[DFT-PBEsol] B6P (R-3m), at 5 GPa: volume strain ε_V = -2.309 %
[DFT (r2SCAN)] GeSiC (P3m1), at 9 GPa: volume strain ε_V = -5.787 %
[DFT (r2SCAN)] Mg₃Zn₂O₅ (R-3m), external pressure of 2 GPa: volume strain ε_V = -1.087 %
[DFT (r2SCAN)] AlGaSe5 (I-4), at 2 GPa: volume strain ε_V = -6.769 %
[DFT (r2SCAN)] NbPd2Al (P4/mmm), at 4 GPa: volume strain ε_V = -1.998 %
[hybrid DFT (HSE06)] Ca₄N₂ClI (P-6m2), external pressure of 4 GPa: volume strain ε_V = -5.904 %
[r2SCAN+D3(BJ)] BiAsSe₃ (R3m), external pressure of 2 GPa: volume strain ε_V = -4.652 %
[DFT (r2SCAN)] rhombohedral LaFeO₃, external pressure of 7.5 GPa: volume strain ε_V = -5.092 %